Computed values

[GGA-PBE] ordered Hf0.5Zr0.5O2 [P21/m], (010)-oriented surface, film 5.4 angstroms in thickness: valence band maximum below the vacuum level = 5.88 eV